Simulation summary

tetragonal Al8 Nb2 Ni1 (P4/mmm) was studied in HSE06, where its bulk modulus equals 130 GPa.
Within PET-OMat-S (machine-learned potential), tetragonal As4 Cd1 Mg1 Sn2 (I-4) is found to have a bulk modulus of 45 GPa.
Within r²SCAN, cubic Cr2 Ti1 W1 (Fm-3m) is found to have a bulk modulus of 239 GPa.
Within PET-OMat-S (machine-learned potential), tetragonal Cu2 Mn1 Pt1 (I4/mmm) is found to have a bulk modulus of 147 GPa.
rhombohedral Cs1 H2 K1 Pd1 (R3m) was studied in PBEsol, where its bulk modulus equals 14 GPa.
Within PBEsol, trigonal Nb3 V1 W2 (P3m1) is found to have a bulk modulus of 227 GPa.
AgSbSe3 (Cmcm) was studied in PBEsol, where its bulk modulus equals 58 GPa.
cubic Co1 Cu4 Sn1 (F-43m) was studied in HSE06 (remark: not the ground state), where its bulk modulus equals 108 GPa.
Within SevenNet-l3i5 (machine-learned potential), Au4SnGe3As4 (P1) is found to have a bulk modulus of 46 GPa.
cubic Al2 Sr1 Y1 (Fm-3m) was studied in PBEsol, where its bulk modulus equals 48 GPa.
monoclinic Ag1 Al2 Cu1 (Cm) was studied in EAM (force field) (remark: doubtful: it relaxed to a cell whose proportions differ from the given one's by over 8%), where its bulk modulus equals 120 GPa.
Within PBEsol, tetragonal B2 N1 P1 (P-4m2) is found to have a bulk modulus of 232 GPa.